Computed values

TiMoCo4 (F-43m) by PET-OMat-S (machine-learned potential) -> volume 12.1 A^3/atom